First-principles data

With r2SCAN, we obtain for H impurity at the fcc Rh Σ9 (221)[11̄0] symmetric tilt GB (1.15 solute atoms per nm²) (remark: this method missed its lab check) a segregation energy from its most stable site in bulk Rh (negative if bound) (most stable site) of -0.34 eV.